DFT results

| formula | space group | system | theory | remark | theoretical direct gap E_g,dir [eV] | measured |
|---|---|---|---|---|---|---|
| Ca2AuBi | Fm-3m, No. 225 | - | DFT-HSE06 | doubtful: the gap is so narrow that the bands may be crossed or inverted | 0.061 | - |
| Ca3N2 | R-3c | (10-10) surface, 3.5 Å film | sX-LDA | - | 0.612 | bulk Ca3N2 (α, anti-bixbyite, Ia-3): band gap 1.55 eV |